## F6InZn (11-20) surface (R-3), 7.9 Å slab
GGA-PBEsol results
surface energy σ: 0.47 J/m²

## As2Mo (010) surface (C2/m), 9.8 Å slab
DFT-LDA results
remark: doubtful: it includes the strain energy of another functional's geometry
surface energy σ: 1.76 J/m²

## SbZr (010) surface (Cmcm), 15.6 Å slab
PET-OMat-S (machine-learned potential) results
surface energy σ: 0.78 J/m²

## MoTa3 (110) surface (Fm-3m), 4.6 Å slab
vdW-DF3-opt2 results
remark: doubtful: it includes the strain energy of another functional's geometry
surface energy σ: 2.77 J/m²

## CuNi3 (11-20) surface (R-3m), 7.4 Å slab
GGA-PBEsol results
surface energy σ: 2.55 J/m²

## CoW2 (101) surface (I4/mcm), 7.4 Å slab
AM05 results
remark: doubtful: it includes the strain energy of another functional's geometry
surface energy σ: 3.99 J/m²

## Ni2SnY2 (010) surface (Immm), 8.3 Å slab
MACE-MPA-0 (machine-learned potential) results
surface energy σ: 1.19 J/m²

## MgAg2GeTe4 (I-42m), (100) surface, 6.3 Å film
GGA-PBEsol results
surface energy σ: 0.20 J/m²

## wurtzite CdO (P63mc), (10-10) surface, 12.6 Å film
r²SCAN results
surface energy σ: 0.90 J/m²
experiment: CdO (Fm-3m): mean surface energy = 0.5 J/m² (rough surface enthalpy from heat of dissolution of powder, heat of solution calorimetry)

## FePt3V2 (010) surface (Cmmm), 17.0 Å slab
GGA-PBEsol results
remark: not the ground state; doubtful
surface energy σ: 2.68 J/m²

## AlCV2 (11-20) surface (R3m), 7.2 Å slab
PET-MAD-S 1.6 (machine-learned potential) results
surface energy σ: 2.90 J/m²

## AsBa2GaPd6 (11-20) surface (R-3m), 9.9 Å slab
GGA-PBEsol results
surface energy σ: 1.02 J/m²

## Sc3FeIn3Ge2 (P-62m), (10-10) surface, 12.2 Å film
GGA-PBEsol results
surface energy σ: 1.19 J/m²

## La2MgO6Sn (11-20) surface (R-3), 11.4 Å slab
GGA-PBEsol results
surface energy σ: 1.10 J/m²

## AgScSe2 (001) surface (P2_12_12_1), 13.1 Å slab
GGA-PBEsol results
surface energy σ: 0.46 J/m²

## AlIr3V2 (110) surface (P4/mmm), 3.9 Å slab
HSE results
remark: doubtful: it includes the strain energy of another functional's geometry
surface energy σ: 2.97 J/m²

## Zr2NiP2 (P63/mmc), (11-20) surface, 7.5 Å film
HSE results
remark: doubtful: it includes the strain energy of another functional's geometry
surface energy σ: 2.13 J/m²

## Ga6P2As3Sb (Cm), (010) surface, 6.0 Å film
HSE results
surface energy σ: 0.64 J/m²

## Sc4PtIn3 (P4/mmm), (110) surface, 11.4 Å film
BEEF-vdW results
remark: doubtful: it includes the strain energy of another functional's geometry
surface energy σ: 0.99 J/m²

## Ba2CuPtZn6 (10-10) surface (R-3m), 7.6 Å slab
PET-OMat-S (machine-learned potential) results
surface energy σ: 0.64 J/m²

## BNiTa (001) surface (Cmcm), 9.1 Å slab
CHGNet 0.3.0 (machine-learned potential) results
surface energy σ: 2.10 J/m²

## Bi4MgSr2Zn (100) surface (I-4m2), 11.4 Å slab
HISS results
remark: doubtful: it includes the strain energy of another functional's geometry
surface energy σ: 0.62 J/m²

## Co2Fe7 (0001) surface (P-3m1), 7.3 Å slab
PET-OMat-S (machine-learned potential) results
surface energy σ: 2.85 J/m²

## AlFe2W (110) surface (P4/mmm), 4.0 Å slab
r2SCAN+SOC results
surface energy σ: 2.15 J/m²